First-principles data

Calculations on rhombohedral CsOsF6 (cesium hexafluoroosmate(V)) in #166 with DFT-LDA yield a cell volume per atom of 16 Å3/atom.
Calculations on monoclinic Al4N3P in #8 (+0.75% shear deformation between [010] and [100]) with r2SCAN meta-GGA yield a wavenumber of the lowest-lying optical phonon at the Brillouin zone centre (negative if imaginary) of 160.0 cm-1.
With DFT-LDA, we obtain for tetragonal TiSn5In2O2 in #139 a N(E) within ~0.4 eV of EF of 0.539 states/eV per atom.
With HISS, we obtain for monoclinic W2OF8 in #12 a calculated direct gap Eg,dir of 1.716 eV.
Calculations on trigonal Mg2Hg3Zn3Te8 in #156 with r2SCAN meta-GGA yield an E_form of -0.5 eV/atom.
With HSE12s, we obtain for monoclinic Na2AuCoO4 in #8 an average electron effective mass of 1.43 mₑ.
With rev-vdW-DF2, we obtain for cubic antiperovskite Ca3GeO in #221 an E_form of -1.7 eV/atom.
With r2SCAN+rVV10, we obtain for rhombohedral Ni3Se4O2 in #146 (remark: doubtful: the cell and its end members may not have kept one structure) a mixing enthalpy with respect to P-3m1 NiO2 and P-3m1 NiSe2 of 256.8 meV atom⁻¹.